{"compound": "OH/H-terminated AlN(10-10) (one OH on each surface Al, one H on each surface N)", "system": "band of the antisymmetric C-H stretch of CH3 bonded to Si (6 modes per cell) at the reacting site after the step O-H* + SiMe3(NMe2) → O-SiMe3* + HNMe2, 0.9 nm² surface cell", "method": "rev-vdW-DF2", "remark": "not checked against measurements; the product may have lower forms", "integrated IR absorption intensity per cell, polarised along the surface normal [km/mol]": 20}
{"compound": "reactant complex of the gas-phase protolysis Ti(N(CH3)2)3Cp + HCOOH → Ti(N(CH3)2)3(HCOO) + CpH", "system": "singlet state", "method": "PW6B95-D3(BJ)//ωB97X-D3(BJ)", "remark": "not checked against measurements", "enthalpy relative to the separated reactants at 298 K [kJ/mol]": -45.3}
{"compound": "a bilayer of HfSSe (Se-Hf-S from the bottom) on GaSe sliding from AbbA BcA to AbbA CaB stacking", "system": "sites lettered from the bottom, anions in capitals, strained to a common lattice", "method": "optB86b-vdW", "remark": "not checked against measurements", "lattice constant [Å]": 3.720, "change in the vacuum-to-vacuum electric potential difference, top minus bottom [mV]": 100.9, "switchable 2D sheet polarization (half the size of the change in dipole per area normal to the plane) [pC/m]": 0.446}
{"compound": "gaseous WOCl4", "system": "name: tetrachlorooxotungsten", "method": "binary-encounter-Bethe (BEB) theory on G0W0 levels//ωB97X-D3(BJ)", "remark": "not checked against measurements", "total electron-impact ionization cross section at 12 eV [Å²]": 0.107, "total electron-impact ionization cross section at 15 eV [Å²]": 2.12, "total electron-impact ionization cross section at 20 eV [Å²]": 6.79, "total electron-impact ionization cross section at 30 eV [Å²]": 13.0, "total electron-impact ionization cross section at 50 eV [Å²]": 18.0, "total electron-impact ionization cross section at 70 eV [Å²]": 19.0}
{"compound": "amorphous In-Ga oxide (In:Ga = 1:5)", "system": "Ga atom (bonded to 4 O; 2.66 Å from the defect) at interstitial H (charge +1; as a hydroxyl; nearest metals Ga at 2.4 Å, Ga at 2.5 Å, In at 2.5 Å, Ga at 2.7 Å and Ga at 3.3 Å)", "method": "HSE06 on r2SCAN geometries", "remark": "such values missed their lab check; a learned potential made the glass", "C_Q(⁷¹Ga) [MHz]": -19.7}
{"compound": "subsurface interstitial H under the Al/Ru-terminated RuAl(110) surface", "system": "the most weakly bound atom of an adsorbed layer of 10.5 H atoms/nm² (8 per cell), with the others left on the surface, most stable site up to 2.15 Å deep", "method": "rev-vdW-DF2", "Δz of H from the topmost clean-surface atoms (positive outward) [Å]": -1.36, "nearest H–Ru separation [Å]": 1.65, "nearest H–Al separation [Å]": 1.89, "distance d_H–H to the nearest neighbouring H of the overlayer [Å]": 3.06, "Bader effective charge of H [e]": -0.45}
{"compound": "In-Ga-Zn oxide (amorphous, 1:3:6 metal atomic ratio)", "system": "Zn atom (with a share of the trapped electrons; neighbours O at 1.93, 2.04 and 2.06 Å; nearest metal Ga at 2.53 Å; 1.64 Å from the defect) at an O vacancy (charge 0; the missing O was bonded to 1 Ga and 3 Zn; nearest metals Ga at 1.6 Å, Zn at 1.6 Å, Zn at 2.1 Å, Zn at 2.4 Å and Ga at 3.4 Å)", "method": "r2SCAN", "remark": "not checked against measurements; a learned potential made the glass; with the core hole its sign may differ", "initial-state Zn 1s binding energy relative to the average for zinc in the defect-free film [eV]": 0.71, "initial-state Zn 1s core-level shift (CLS) from the same atom's binding energy in the pristine structure [eV]": 0.68}
{"compound": "fluorinated m-ZrO2(-111) with 18.0 F/nm²", "system": "reaction Zr* + 4 F* + iPrOH(g) → Zr vacancy + ZrF3(OiPr)(g) + HF(g) at a top Zr atom (originally bonded to 6 F; already out on the surface, 6.4 Å from its lattice site), reconstructed surface, 1.33 nm² cell", "method": "RPBE//r2SCAN+rVV10", "remark": "r2SCAN+rVV10 missed its lab check on which materials etch; the surface has many rebuilt forms, and lower ones may exist; the surface is metastable, as it has a lower form", "ΔE_rxn per atom removed (overall reaction) [eV]": 1.31}